Simulation summary

At the r²SCAN+rVV10//rev-vdW-DF2 level, the dissociation of AlCl₃* into AlCl₂* and Cl* on the Al-terminated θ-CuAl₂(001) surface precovered with 21.9 Cu atoms/nm² (slab cell with a surface area of 1.46 nm²) (remark: the same calculation in rev-vdW-DF2 missed its lab check on clean surfaces' barriers; the surface itself rearranges; the layer rearranges into a lower form than its reference; an adsorbed state may be short-lived; the layer has a lower arrangement that the search missed; the barrier may be too high, as the path starts above the reactants' lowest state; the saddle has no imaginary mode on a rigid slab; counts from the reactant's rearranged layer; the top may be too high, as its layer is in a higher form than the reactant's; the layer is metastable; the saddle is mainly another motion than the bond's breaking) shows an activation barrier relative to the adsorbed reactant of 0.26 eV.
At the LAK on r²SCAN geometries level, an O atom (bonded to 2 Ga and 1 Zn; 3.01 Å from the defect) at interstitial H (charge +1; as a hydroxyl; nearest metals Ga at 2.5 Å, Zn at 2.6 Å, Zn at 2.6 Å, Zn at 2.7 Å and Zn at 2.7 Å) in a-InGaZnO (In:Ga:Zn = 1:3:2) (remark: such values missed their lab check; a learned potential made the glass) shows a ¹⁷O NMR quadrupolar coupling parameter C_Q of 4.56 MHz.
According to r2SCAN, an In atom (bonded to 6 O; 2.57 Å from the defect) at interstitial H (charge -1; as a hydroxyl; nearest metals Ga at 2.4 Å, In at 2.6 Å, In at 2.6 Å, Ga at 2.8 Å and In at 2.9 Å) in amorphous InGaO_x (In/Ga = 2/1) (remark: such values missed their lab check, which had only other elements; a learned potential made the glass; metals trap two of the electrons, and in HSE06 such forms are almost never as stable as charge +1) has a nuclear quadrupole interaction constant C_Q(¹¹⁵In) of -88 MHz and an asymmetry parameter η of the electric field gradient tensor of 0.60.
At the BEEF-vdW on rescaled rev-vdW-DF2 geometries level, Zn_Al in Al₃Ti(110) (Al termination, depth 1.1 Å) (remark: the same calculation in rev-vdW-DF2 missed its lab check on pure metals) shows an energy to replace one aluminum atom with zinc using the elemental solids as reservoirs of 0.54 eV and a segregation energy relative to the equivalent site 4.0 Å below the surface (negative if this site is favored) of -0.05 eV.
At the HSE06 level, the Rh_Si defect in beta-silicon nitride (μ_tot(q = -4) = 1 μB, μ_tot(q = -5) = 0 μB) (remark: an unsure charge correction; such values missed their lab check) shows a PL band width W(0 K) for hole capture by the -5 state of 0.53 eV.
At the r²SCAN with semicore states level, an In atom (bonded to 5 O at 2.03 to 2.29 Å) in low-density a-InGaZnO₄ (ρ = 5.24 g/cm³) (pristine, quenched model 7) (remark: such values missed their lab check, which had only other elements; a learned potential made the glass) shows a nuclear quadrupole interaction constant C_Q(¹¹⁵In) of -141 MHz.
At the r2SCAN level, an O atom (bonded to 3 In and 1 Zn; 2.66 Å from the defect) at an O vacancy holding two H (charge +2; as one H on metal and a hydroxyl; the missing O was bonded to 3 In; nearest metals In at 2.1 Å, In at 2.1 Å, In at 2.3 Å, In at 3.4 Å and In at 3.6 Å) in amorphous InZnO_x (In/Zn = 5/1) (remark: such values missed their lab check; a learned potential made the glass; includes a lasting rearrangement of the glass) shows a ¹⁷O NMR quadrupolar coupling parameter C_Q of 1.78 MHz and an asymmetry parameter η of the electric field gradient tensor of 0.67.
According to LC-ωPBE-D3(BJ)/SMD//B3LYP-D4, the aqueous cleavage of the B-O bond of BF2-OSi(OH)3 (a cluster model of borosilicate glass) by H3PO4 (3 further explicit waters, etchant at 1 mol/L, associative path) (remark: this method missed its lab check) has a Gibbs energy change ΔG for forming the prereaction complex from the separated reactants at 25 °C of 13.9 kJ/mol, a G_rel of the 1st intermediate (adduct, T = 25 °C, referenced to separated reactants) of -36.2 kJ/mol, a ΔG(IM2) relative to isolated reactants (adduct, T = 25 °C) of -16.5 kJ/mol and a Gibbs energy ΔG of the post-reactive complex relative to the reactants at infinite separation (25 °C) of -25.6 kJ/mol.
According to r²SCAN+rVV10, monoclinic (P21/c) Hf0.5Zr0.5O2 with uncompensated vacancies on 3.12% of the O sites (clamped to the polar phase's (111) plane at 0% biaxial strain, in its own lowest orientation, one quasi-random Hf16Zr16O62 cell) (remark: not checked against measurements; the monoclinic phase is strongly distorted) has a pseudocubic lattice parameter, shortest axis of 5.076 Å, a length of the middle pseudocubic axis of 5.177 Å and a maximum pseudocubic lattice parameter of 5.374 Å.
At the HSE06 level, a Sb_Si-Nᵢ pair in diamond cubic silicon (charge +1, spin 1/2, about Cs symmetry, nucleus: Si with 1 N at 1.73 Å and 2 Si at 2.29 Å, with the most spin) (remark: sensitive to the k-mesh; the isotropic part lacks core polarization) shows a ²⁹Si HFC Axx (principal value of smallest magnitude) of -99.1 MHz, an intermediate-magnitude principal value of the ²⁹Si hyperfine tensor of -99.9 MHz and a ²⁹Si HF tensor principal value Aii (largest in magnitude) of -247 MHz.
According to PBE0-D3(BJ)//ωB97X-D3(BJ), dissociative ionization of gaseous GaH(OH₂) by electron impact to give GaH + H₂O⁺ + 2 e⁻ (remark: not checked against measurements) has a thermodynamic threshold energy at 0 K of 12.68 eV.
According to harmonic transition-state theory on r²SCAN+rVV10//rev-vdW-DF2, the elementary step CH₃N(CH₂)NH₂* → CH₃NCH₂* + NH₂* on the Mo/N termination of β-Mo₂N(001) (remark: the same calculation in rev-vdW-DF2 missed its lab check on barriers) has a log10 kf(200 °C) in s⁻¹ of 10.0, a log10 kf(300 °C) in s⁻¹ of 10.7, a log10 kf(400 °C) in s⁻¹ of 11.1 and a log10 kb (s⁻¹ per site, unit coverages) at 300 °C of -8.6.
At the ωB97X-D3(BJ) level, gaseous RhCl(CO)3⁻ (doublet, anion of: tricarbonylchlororhodium) shows a widest C–Rh–Cl angle of 151 deg.
At the rev-vdW-DF2 level, an ordered monolayer of the sulfonic acid C18H38O3S (R-SO3H → RSO3* + ½ H2, R = octadecyl) on unmodified molybdenum (110) (remark: this kind of calculation missed its lab check) shows a most favourable monolayer density in terms of energy per molecule (of 3.58, 4.09 and 4.77) of 4.77 molecules/nm².
According to r2SCAN, non-polar orthorhombic (Pbcn) HfO2 with Al on 12.5% of the cation sites and compensating vacancies on 3.12% of the O sites, with the dopants filling adjacent cation planes in turn, normal to the polar phase's c axis (no external stress, supercell composition Hf₂₈Al₄O₆₂) (remark: not checked against measurements) has a pseudocubic lattice parameter, shortest axis of 4.885 Å, a length of the middle pseudocubic axis of 5.142 Å and a maximum pseudocubic lattice parameter of 5.661 Å.
According to HSE06-D3(BJ)//r²SCAN+rVV10, the reaction Y* + Hacac(g) → Y(acac)* + H* (on O) at a top Y atom (originally bonded to 5 O) on bare bixbyite Y₂O₃(111) surface (1.94 nm² slab cell) (remark: not checked against measurements; a state may be metastable) has a ΔE_rxn for the ligand-uptake step of -3.21 eV.